Calculations on Ruddlesden-Popper Sr2HfO4 (I4/mmm) with HSE06 hybrid DFT yield a density of 6.552 g cm⁻³, a mean nearest-neighbor separation of 2.156 angstrom, a lattice parameter a of 4.079 angstrom, a c-axis lattice parameter of 12.73 angstrom and an average distance from the Sr site to its 9 nearest neighbors of 2.784 angstrom. Calculations on TiPtSn2S8 (P2/m) with r²SCAN+D3(BJ) yield a density of 4.794 g cm⁻³, a mean nearest-neighbor separation of 2.441 angstrom, a lattice parameter a of 5.772 angstrom, a cell parameter along the b axis of 7.095 angstrom, a c-axis lattice parameter of 6.232 angstrom and a β (conventional cell) of 90.06 deg. Calculations on monoclinic CoCu5 (P2/m, monoclinic) with DFT (PBEsol) yield a density of 9.360 g cm⁻³, a mean nearest-neighbor separation of 2.471 angstrom, a lattice parameter a of 4.378 angstrom, a cell parameter along the b axis of 2.471 angstrom, a c-axis lattice parameter of 6.176 angstrom and a β (conventional cell) of 90.37 deg. With r2SCAN meta-GGA, we obtain for trigonal TaHf7N4 (P3m1, trigonal) a density of 13.56 g cm⁻³, a mean nearest-neighbor separation of 2.246 angstrom, a lattice parameter a of 3.201 angstrom, a c-axis lattice parameter of 20.51 angstrom and an average distance from the Hf site to its 3 nearest neighbors of 2.255 angstrom. Calculations on orthorhombic Cs2CaMgAg2S4 (C222, orthorhombic) with HSE06 hybrid DFT yield a density of 3.707 g cm⁻³, a mean nearest-neighbor separation of 2.662 angstrom, a lattice parameter a of 6.722 angstrom, a cell parameter along the b axis of 14.73 angstrom, a c-axis lattice parameter of 6.099 angstrom and an average distance from the Ca site to its 4 nearest neighbors of 2.714 angstrom. Calculations on Cs2NaYbCl6 (Fm-3m) (-2.4% biaxial strain in the (001) plane) with HSE06 hybrid DFT yield a density of 3.737 g cm⁻³, a mean nearest-neighbor separation of 2.807 angstrom, a minimum first-shell distance around Cl of 2.557 angstrom, a maximum distance from Cl to its first-shell neighbors of 2.863 angstrom and a lattice strain Δd/d_0 of the (001) planes of 1.513 %. Calculations on tetragonal AlS (I4/mmm, tetragonal) with HSE06 hybrid DFT yield a density of 2.846 g cm⁻³, a mean nearest-neighbor separation of 2.332 angstrom, a lattice parameter a of 3.628 angstrom, a c-axis lattice parameter of 10.47 angstrom and an average distance from the Al site to its 6 nearest neighbors of 2.542 angstrom. With r2SCAN meta-GGA, we obtain for rhombohedral Ti3NbC2N2 (R-3m, rhombohedral) a density of 5.907 g cm⁻³, a mean nearest-neighbor separation of 2.145 angstrom, a lattice parameter a of 3.061 angstrom, a c-axis lattice parameter of 29.99 angstrom and an average distance from the Ti site to its 6 nearest neighbors of 2.149 angstrom. With DFT (PBEsol), we obtain for rhombohedral AuYO2 (R-3m, rhombohedral) a density of 8.162 g cm⁻³, a mean nearest-neighbor separation of 2.071 angstrom, a lattice parameter a of 3.533 angstrom, a c-axis lattice parameter of 17.95 angstrom and an average distance from the Y site to its 6 nearest neighbors of 2.265 angstrom. Calculations on trigonal Pu2O2Se (P-3m1, trigonal) with DFT (PBEsol) yield a density of 11.42 g cm⁻³, a mean nearest-neighbor separation of 2.433 angstrom, a lattice parameter a of 3.851 angstrom, a c-axis lattice parameter of 6.785 angstrom and an average distance from the Se site to its 6 nearest neighbors of 2.951 angstrom. As measured, it has a = 3.96, c = 6.98 Å (La2O3 type). With DFT (PBEsol), we obtain for hexagonal ordered Hg0.5Zn0.5Te (P6_3mc, hexagonal) a density of 6.935 g cm⁻³, a mean nearest-neighbor separation of 2.680 angstrom, a lattice parameter a of 4.444 angstrom, a c-axis lattice parameter of 14.59 angstrom and an average distance from the Te site to its 4 nearest neighbors of 2.729 angstrom. With r2SCAN meta-GGA, we obtain for tetragonal Ni3HgAl2 (P4/mmm, tetragonal) a density of 9.232 g cm⁻³, a mean nearest-neighbor separation of 2.502 angstrom, a lattice parameter a of 2.898 angstrom, a c-axis lattice parameter of 9.222 angstrom and an average distance from the Hg site to its 8 nearest neighbors of 2.780 angstrom. With r2SCAN meta-GGA, we obtain for Rh5CoAl6 (Cmmm) a density of 7.879 g cm⁻³, a mean nearest-neighbor separation of 2.535 angstrom, a lattice parameter a of 4.179 angstrom, a cell parameter along the b axis of 12.54 angstrom, a c-axis lattice parameter of 5.912 angstrom and an average distance from the Co site to its 14 nearest neighbors of 2.711 angstrom. With HSE06 hybrid DFT, we obtain for hexagonal NaAlO2 (P6_3/mmc, hexagonal) a density of 3.073 g cm⁻³, a mean nearest-neighbor separation of 1.970 angstrom, a lattice parameter a of 2.895 angstrom, a c-axis lattice parameter of 12.20 angstrom and an average distance from the Na site to its 2 nearest neighbors of 2.078 angstrom. As measured, NaAlO2 (β, Pna21) has a density of 2.74 g/cm³. With DFT (PBEsol), we obtain for monoclinic ordered SnS0.75Te0.25 (C2/c, monoclinic) a density of 5.705 g cm⁻³, a mean nearest-neighbor separation of 2.849 angstrom, a lattice parameter a of 8.225 angstrom, a cell parameter along the b axis of 16.80 angstrom, a c-axis lattice parameter of 7.160 angstrom and a β (conventional cell) of 124.7 deg. With r2SCAN meta-GGA, we obtain for cubic Rb2CoF6 (Fm-3m, cubic) (-2.4% uniaxial strain along [001]) a density of 3.769 g cm⁻³, a mean nearest-neighbor separation of 2.104 angstrom, a minimum first-shell distance around Rb of 2.990 angstrom, a maximum distance from Rb to its first-shell neighbors of 3.033 angstrom and a mean lateral strain ε_lat of 0.827 %. Calculations on beta1-Cu3Al (Fm-3m) (+1.5% biaxial strain in the (110) plane) with r2SCAN meta-GGA yield a density of 7.316 g cm⁻³, a mean nearest-neighbor separation of 2.502 angstrom, a minimum first-shell distance around Al of 2.503 angstrom, a maximum distance from Al to its first-shell neighbors of 2.542 angstrom and a lattice strain Δd/d_0 of the (110) planes of -0.899 %. Calculations on rhombohedral OsTlBr6 (R-3m, rhombohedral) with DFT (PBEsol) yield a density of 6.101 g cm⁻³, a mean nearest-neighbor separation of 2.568 angstrom, a lattice parameter a of 9.924 angstrom, a c-axis lattice parameter of 8.368 angstrom and an avg. 1NN shell distance (Br site) of 2.449 angstrom. Calculations on tetragonal Tl3NbO4 (I-42m, tetragonal) with HSE06 hybrid DFT yield a density of 6.912 g cm⁻³, a mean nearest-neighbor separation of 2.182 angstrom, a lattice parameter a of 5.764 angstrom, a c-axis lattice parameter of 11.14 angstrom and an average distance from the Tl site to its 4 nearest neighbors of 2.738 angstrom. With r2SCAN meta-GGA, we obtain for Ir3Pt4Cu (P4/mmm) a density of 20.43 g cm⁻³, a mean nearest-neighbor separation of 2.709 angstrom, a lattice parameter a of 2.754 angstrom, a c-axis lattice parameter of 15.22 angstrom and an average distance from the Ir site to its 12 nearest neighbors of 2.747 angstrom. Calculations on cubic V2CoMg (F-43m, cubic) with DFT (PBEsol) yield a density of 5.768 g cm⁻³, a mean nearest-neighbor separation of 2.587 angstrom, a lattice parameter a of 5.974 angstrom and an average distance from the V site to its 8 nearest neighbors of 2.587 angstrom. Calculations on triclinic C6H12N2S4 (P-1, triclinic) with HSE06+D3 yield a density of 1.525 g cm⁻³, a mean nearest-neighbor separation of 1.202 angstrom, a lattice parameter a of 5.693 angstrom, a cell parameter along the b axis of 6.728 angstrom, a c-axis lattice parameter of 7.563 angstrom and an avg. 1NN shell distance (S site) of 1.680 angstrom. With DFT (PBEsol), we obtain for L12 Ni3Ge (Pm-3m) (at 9 GPa) a density of 9.785 g cm⁻³, a mean nearest-neighbor separation of 2.462 angstrom and an avg. 1NN shell distance (Ni site) of 2.516 angstrom. Calculations on TiRhCoTl (I-4m2) with DFT (PBEsol) yield a density of 11.52 g cm⁻³, a mean nearest-neighbor separation of 2.686 angstrom, a lattice parameter a of 4.390 angstrom, a c-axis lattice parameter of 6.195 angstrom and an average distance from the Tl site to its 8 nearest neighbors of 2.686 angstrom.